DFT results

Within r²SCAN, Rh2SnBi in P-6m2 is found to have a second-order elastic constant C11 of 182 GPa, a second-order elastic constant C12 of 124 GPa, a second-order elastic constant C13 of 98.6 GPa, a second-order elastic constant C33 of 240 GPa and a second-order elastic constant C44 of 84.1 GPa.

KNa2Ni2O4 in P21/c was studied in r2SCAN+U, where its second-order elastic constant C46 equals 4.3 GPa.

Within r²SCAN, La6Zn2Ga in Fmmm is found to have a second-order elastic constant C44 of 30.6 GPa, a second-order elastic constant C55 of 20.0 GPa and a second-order elastic constant C66 of 30.8 GPa.

Mg2CdZn2Se5 in Imm2, #44 was studied in r2SCAN+rVV10, where its second-order elastic constant C44 equals 29.0 GPa, its second-order elastic constant C55 equals 28.4 GPa and its second-order elastic constant C66 equals 11.3 GPa.

Pb4O(PO4)2 in P21/c, #14 was studied in r²SCAN, where its second-order elastic constant C11 equals 84.2 GPa, its second-order elastic constant C12 equals 18.1 GPa, its second-order elastic constant C13 equals 13.7 GPa, its second-order elastic constant C22 equals 80.4 GPa, its second-order elastic constant C23 equals 14.9 GPa and its second-order elastic constant C33 equals 50.2 GPa.

Within r²SCAN, BaAgCuF6 in P312 is found to have a second-order elastic constant C11 of 87.3 GPa, a second-order elastic constant C12 of 66.6 GPa, a second-order elastic constant C13 of 42.9 GPa, a second-order elastic constant C33 of 54.5 GPa, a second-order elastic constant C44 of 22.9 GPa and a second-order elastic constant C15 of 6.6 GPa.

Within r²SCAN, Ca4Si2O7F2 in P21/c, #14 is found to have a second-order elastic constant C46 of 0.9 GPa.

HfZr3W8 in R3m, #160 was studied in r²SCAN, where its second-order elastic constant C11 equals 357 GPa, its second-order elastic constant C12 equals 163 GPa, its second-order elastic constant C13 equals 155 GPa, its second-order elastic constant C33 equals 364 GPa, its second-order elastic constant C44 equals 89.5 GPa and its second-order elastic constant C14 equals -10.6 GPa.

Within r²SCAN, lunar caustic (AgNO3) in R3m, #160 is found to have a second-order elastic constant C11 of 85.8 GPa, a second-order elastic constant C12 of 63.7 GPa, a second-order elastic constant C13 of 21.6 GPa, a second-order elastic constant C33 of 45.8 GPa, a second-order elastic constant C44 of 2.7 GPa and a second-order elastic constant C14 of -4.1 GPa.

Within r2SCAN+rVV10, Ag2Hg7P8I6 in C2/m, #12 is found to have a second-order elastic constant C46 of 0.7 GPa.

Zr6Pt7Al16 in Fm-3m was studied in r²SCAN, where its second-order elastic constant C11 equals 262 GPa, its second-order elastic constant C12 equals 107 GPa and its second-order elastic constant C44 equals 106 GPa.

BaCu2V2O8 in I-42d, #122 was studied in r²SCAN, where its second-order elastic constant C11 equals 102 GPa, its second-order elastic constant C12 equals 36.6 GPa, its second-order elastic constant C13 equals 46.1 GPa, its second-order elastic constant C33 equals 145 GPa, its second-order elastic constant C44 equals 48.5 GPa and its second-order elastic constant C66 equals 28.9 GPa.

Mg2OS in Pmmn, #59 was studied in r²SCAN, where its second-order elastic constant C11 equals 160 GPa, its second-order elastic constant C12 equals 58.6 GPa, its second-order elastic constant C13 equals 48.4 GPa, its second-order elastic constant C22 equals 229 GPa, its second-order elastic constant C23 equals 67.1 GPa and its second-order elastic constant C33 equals 180 GPa.

Within r2SCAN+rVV10, C14H16N2O2S in P-1, #2 is found to have a second-order elastic constant C45 of -0.7 GPa, a second-order elastic constant C46 of 1.9 GPa and a second-order elastic constant C56 of 1.3 GPa.

Within r²SCAN, K2Dy4Cu4S9 in C2/m is found to have a second-order elastic constant C44 of 31.9 GPa, a second-order elastic constant C55 of 32.7 GPa, a second-order elastic constant C66 of 39.3 GPa, a second-order elastic constant C15 of 6.3 GPa, a second-order elastic constant C25 of 1.8 GPa and a second-order elastic constant C35 of -5.4 GPa.

La2PdCu in P21/m, #11 was studied in r²SCAN, where its second-order elastic constant C11 equals 66.4 GPa, its second-order elastic constant C12 equals 53.9 GPa, its second-order elastic constant C13 equals 51.1 GPa, its second-order elastic constant C22 equals 78.2 GPa, its second-order elastic constant C23 equals 46.2 GPa and its second-order elastic constant C33 equals 71.3 GPa.